Simulation summary

crystal  space group  method  result
Rb2ZrSe3  Cmcm  r2SCAN+rVV10  energy offset between the first and second valence bands 0.13 eV
LaY4Au5  P4/mmm  DFT (r2SCAN)  ε_1 at 633 nm -4.4; imaginary part of the dielectric constant at a wavelength of 633 nm 9.0
LiBaPu2N4  Cmcm  DFT (r2SCAN)  computed band gap including spin-orbit coupling 0.00 eV
MnCuZn4  P4/mmm  DFT (r2SCAN)  magnetic polarization J 0.54 T; spin polarization at E_F -30 %
Y5ScIn6  Immm  DFT (r2SCAN)  yttrium 4d occupation number per atom 2.2; occupied Y 4d band center relative to the Fermi level -2.07 eV; scandium 3d occupation number per atom 1.8; occupied Sc 3d band center relative to the Fermi level -1.56 eV; indium 5s occupation number per atom 1.2; occupied In 5s band center relative to the Fermi level -5.99 eV
YFeSi2  P21/m  DFT (r2SCAN)  shear modulus 75.6 GPa; Young's modulus E 182 GPa; Poisson ratio (ν) 0.20; ρ 5.12 g cm⁻³; K 102 GPa; universal anisotropy 0.37
LaNi4Pt  Cmmm  DFT (r2SCAN)  magnetic moment per atom 0.3 μB per atom
Cs2Li3GaO4  Ibam  DFT (r2SCAN)  elastic stiffness C11 127 GPa; elastic stiffness C12 25.1 GPa; elastic stiffness C13 22.3 GPa; elastic stiffness C22 124 GPa; elastic stiffness C23 23.4 GPa; elastic stiffness C33 81.9 GPa